Simulation summary

PBEsol run on TiNiCu2, (001) surface slab, thickness ≈ 10 Å, indexed as {001} in the underlying tetragonal cell, Co substituted for the outermost Cu finished: workfunction = 4.4 eV
r2SCAN run on (11-20) Ir7Rh2 surface [P-31m, #162], 9.4 Å thick film finished: workfunction = 5.2 eV
HISS run on YMnC2 [P63/mmc], (11-20) surface, 8.4 Å film (remark: doubtful) finished: workfunction = 2.6 eV
HSE06 run on (1 0 1) Sc3CuAl2 surface [P4/mmm, #123], 9.2 Å thick film finished: workfunction = 3.7 eV
HSE12s run on In5AsSb4 [R-3m], (11-20) surface, 4.2 Å film finished: workfunction = 4.6 eV
HSE06 run on Mg2PdBi [P4/mmm], (110) surface, 9.3 Å film finished: workfunction = 4.0 eV
rev-vdW-DF2 run on (11-20) Pt2Ga2Al surface [P-3m1, #164], 12.7 Å thick film finished: workfunction = 5.0 eV
MS-B86bl run on (1 0 0) In4PAs2Sb surface [I-42m, #121], 15.4 Å thick film (remark: doubtful) finished: workfunction = 4.4 eV
mBEEF run on (1 1 0) ZrInSn2 surface [P4/mmm, #123], 10.9 Å thick film finished: workfunction = 4.2 eV
PBEsol run on (1 0 0) SrAuP surface [I4_1md, #109], 6.4 Å thick film finished: workfunction = 3.5 eV
PBEsol run on TaRh2Al, (110) surface slab, about 10 Å thick, with tin in place of the outermost aluminum finished: workfunction = 4.5 eV
HSE06 run on (10-10) LaAg3Sb2 surface [P-3m1, #164], 8.0 Å thick film (remark: doubtful) finished: workfunction = 4.1 eV
HSE06 run on (10-10) Ti3Mo3Al2 surface [R32, #155], 10.2 Å thick film finished: workfunction = 3.9 eV
WC run on VMo [Pm-3m], (110) surface, 12.9 Å film finished: workfunction = 4.7 eV
PBEsol run on (1 0 1) HfVAu4 surface [P4/mmm, #123], 9.6 Å thick film finished: workfunction = 5.0 eV
HSE06 run on (1 1 0) Fe2Pt5Ni3 surface [P4/mmm, #123], 7.6 Å thick film finished: workfunction = 4.6 eV